Formula, Symmetry, Theory, Calculated band-gap energy [eV], measured
monoclinic As2S2Se, "P2_1/c, No. 14", HSE06 hybrid DFT, 1.8, "As2S2Se (amorphous): optical gap 1.79 eV (298 K, photon energy where absorption coefficient is about 8 cm-1, optical transmission)"
rhombohedral BiGeInSnTe6, "R3, No. 146", HSE06 hybrid DFT, 1.2, -
tetragonal AlLiSiTe4, "I-4, No. 82", HSE06 hybrid DFT, 2.1, -
Fe2TiO5, C2/c, HSE06 hybrid DFT, 3.4, Fe2TiO5 (Cmcm): band gap 2.1 eV